Simulation summary

HSE run on HfMoO4 [I41/amd], (110) surface, 7.0 Å film finished: average nearest-neighbour interatomic distance = 2.021 angstrom, slab thickness d between the centres of the outermost atoms = 5.412 angstrom, smallest interatomic separation = 1.982 angstrom
HSE run on indium gallium arsenide InGa2As3 [P1], neutral vacancy on the As sublattice (VAs) (site 3 of 4), relative to the pure elements, supercell of 36 atoms (remark: doubtful: it includes the strain energy of another functional's geometry) finished: formation energy = 3.42 eV
r²SCAN+D3(BJ) run on AlPS4 (aluminum thiophosphate) [C2/m], sheet, 3 monolayers finished: E_vac − E_CBM = 4.03 eV
DFT-LDA run on tungsten titanium oxide WTi3O8 [Immm], (010) surface, 9.8 Å thin film (remark: doubtful: it includes the strain energy of another functional's geometry) finished: surface energy per unit area = 1.32 J/m²
WC run on Li2PbGeCl6 [R3], neutral Ge-on-Li antisite (site 2 of 2), 40-atom cell finished: net spin magnetisation per cell = 1 Bohr magnetons, maximum site-projected spin moment = 0.204 Bohr magnetons
HSE run on intermetallic TiAgCuAl9 [P4mm], substitutional Sn on the Al site (SnAl) (next to 8 Al, 2 Cu and 2 Ti), substitution level 1/36 finished: DOS within ~0.4 eV of EF = 0.303 states/eV per atom
MACE-MPA-0 (machine-learned potential) run on ordered In0.25Ga0.5Al0.25As [C2/m], neutral interstitial Cu (Cu(i)), relative to the pure elements, supercell of 32 atoms finished: formation energy = 0.14 eV
HSE run on La2Ni3CuAs4 [P-4m2], Pt substituting for Cu, 1 in 4 (remark: doubtful: it includes the strain energy of another functional's geometry) finished: substitution energy E_sub = -0.52 eV
r²SCAN run on beryllium silver iodide BeAg2I4 [I-42m], (101) surface, 11.2 Å thin film finished: E_vac − E_CBM = 3.04 eV
GGA-PBEsol run on ordered In0.8Ga0.2P [I-4] finished: average volume per atom = 24.2 Å3/atom
r²SCAN run on yttrium bismuth selenide Y5Bi4Se [I4/m], (100) surface, 4.8 Å thin film finished: work function Φ = 3.61 eV
optB88-vdW run on intermetallic CaLa5 [P4/mmm], substitutional Hf on the Ca site (HfCa), substitution level 1/4 finished: DOS within ~0.4 eV of EF = 1.574 states/eV per atom
GGA-PBEsol run on ZnIn2S4 [P-42m] finished: elastic tensor component C33 = 57.81 GPa, elastic tensor component C44 = 33.21 GPa, highest zone-center phonon frequency of the computed cell = 325.0 cm-1, ν_VRH = 0.275, longitudinal wave velocity of the polycrystalline aggregate = 4.119 km/s, shear sound speed (polycrystalline) = 2.296 km/s
GGA-PBEsol run on ordered In0.125Ga0.875P0.625As0.375 [Cm], substitutional Ge on the Ga site (GeGa) (site 6 of 7), 7.14% Ge doping finished: calculated energy separation between the highest filled and lowest empty states = 0.000 eV
AM05 run on TeSe3O [P1], Bi substituting for Se (site 4 of 6), 1 in 18 (remark: doubtful: it includes the strain energy of another functional's geometry) finished: substitution energy E_sub = 0.74 eV
vdW-DF run on (100)-oriented K2NiF4-type VSr2O4 surface, 7.6 Å thin film (remark: doubtful: it includes the strain energy of another functional's geometry) finished: surface energy per unit area = 1.16 J/m²
GGA-PBEsol run on intermetallic Ta2Nb2Mn [I4/mmm] finished: DOS within ~0.4 eV of EF = 0.860 states/eV per atom
r²SCAN run on (11-20)-oriented ordered Ga0.5Al0.5P surface [R-3m], 7.7 Å thin film finished: E_vac − E_CBM = 4.23 eV
AM05 run on (100)-oriented intermetallic Co2PtNi3Al6 surface [P2/m], 18.3 Å thin film (remark: doubtful: it includes the strain energy of another functional's geometry) finished: surface energy per unit area = 2.13 J/m²
HSE run on thallium cobalt bismuth chloride TlCoBiCl6 [P312], (11-20) surface, 10.0 Å thin film finished: E_vac − E_CBM = 3.71 eV
mTASK run on MgHfO3 [R-3] finished: electron effective mass = 2.37 m0
r²SCAN run on La3Pd4Ge4 [C2/m], Ga substituting for Ge (5-fold site), 1 in 12 finished: substitution energy E_sub = 0.08 eV
PET-MAD-S 1.6 (machine-learned potential) run on RuAg2Zn5 [Fmmm], neutral Ag vacancy, 32-atom cell, from the pure elements finished: formation energy = 0.53 eV
GGA-PBEsol run on copper platinum antimonide CuPtSb [Cmce] finished: bulk modulus = 145 GPa